At the PBEsol level, the (11-20) facet of RuIr [No. 166] (8.0 Å slab) shows a ⟨d_NN⟩ of 2.566 Å, a height difference between the highest and lowest nuclei in the film of 6.476 Å and a minimum atomic pair distance r_min of 2.536 Å.

At the PBEsol level, the (001) facet of ordered W0.6Mo0.4 [No. 12] (5.0 Å slab) shows a ⟨d_NN⟩ of 2.582 Å, a height difference between the highest and lowest nuclei in the film of 3.629 Å and a minimum atomic pair distance r_min of 2.572 Å.